First-principles data

HSE06 on r2SCAN geometries predicts that a Zn atom (bonded to 4 O; 2.57 Å from the defect) at interstitial H (charge +1; as a hydroxyl; nearest metals Zn at 2.3 Å, Zn at 2.3 Å, Zn at 2.4 Å, Zn at 2.6 Å and Zn at 2.9 Å) in non-crystalline Ga-Zn oxide of metal composition Ga:Zn = 1:5 (remark: such values missed their lab check; a learned potential made the glass) has a zinc-67 quadrupolar coupling C_Q of 13.3 MHz.

r²SCAN predicts that mode I cleavage on (100) in InAs (indium arsenide) (F-43m) (remark: this method missed its lab check; the clean faces are a reconstruction, which may need heat to form; may depend on the slab's thickness; leaves out plastic flow and lattice trapping) has an ideally brittle (Griffith) mode I toughness, minimised over crack front orientation of 0.333 MPa m^0.5 and a highest mode-I Griffith critical stress intensity KG among all crack-front directions of 0.342 MPa m^0.5.

r²SCAN gives ZnS (zinc sulfide) (F-43m) ([100] tensile deformation with full transverse and shear relaxation) (remark: past the first instability in r2SCAN) a length of the most stretched Zn–S bond at 32.5% tensile strain of 2.511 Å, a length of the most stretched Zn–S bond at 35% tensile strain of 2.533 Å, a length of the most stretched Zn–S bond at 37.5% tensile strain of 2.555 Å, a length of the most stretched Zn–S bond at 40% tensile strain of 2.578 Å, a length of the most stretched Zn–S bond at 42.5% tensile strain of 2.601 Å and a length of the most stretched Zn–S bond at 45% tensile strain of 2.625 Å.

rev-vdW-DF2 predicts that the band of the up-and-down vibration of H bonded to three Ru (one mode per cell) at the reacting site after the step NMe2* → MeN=CH2* + H* (earlier: NMe2 is adsorbed alone) on uncovered (0001) face of ruthenium (lateral cell size 1.0 nm²) (remark: not checked against measurements; the product may have lower forms) has a per-cell infrared absorption intensity for light polarized normal to the surface of 0.0 km/mol.

RPBE on r2SCAN geometries predicts that silver diffusion via vacancies in HfC (hafnium carbide) (Fm-3m) (on the Hf sublattice, in a pair with one Hf vacancy) (remark: the same calculation in r2SCAN missed its lab check; an upper bound; a lower path may be missing) has a Q at fixed vacancy concentration of 3.16 eV.

r2SCAN+rVV10 predicts that the etch step (*Ge)2GeH2 + H(g) → (*Ge)GeH3 + *Ge• (H• breaking the Ge-Ge back bond; once the site has reacted with 1 H2) on Ge(111), with one H on each top Ge atom (1.25 nm² cell) (remark: its k-points omit Γ, so the gap may be too wide) has a theoretical Eg of the thin slab before reaction, surface states included of 1.55 eV.

optB86b-vdW on r2SCAN geometries gives Ca impurity in NbN (niobium nitride) (P-6m2) (chemical-potential range limited by precipitation of the pure elements or by vacancies forming spontaneously, without other compounds as competing phases) (remark: the same calculation in r2SCAN missed its lab check; a structure wasn't relaxed in its final electronic state; this route is in doubt) an activation energy for Nb-vacancy-mediated diffusion at equilibrium under Nb-rich conditions, referenced to the most stable site of 6.07 eV and a Q (V_Nb mechanism, equilibrium, N-rich, from the most stable site) of 3.40 eV.

PBEsol on HSE06 geometries gives the Al_Y–V_O center in cubic yttrium oxide (charge -1, spin 1/2, on the Y site with 6 O at a mean 2.28 Å, about C1 symmetry, nucleus: Y with 5 O at 2.18 to 2.34 Å, 4.12 Å from the atom with the most spin) a Voronoi spin population of the atom of 0.183 electrons.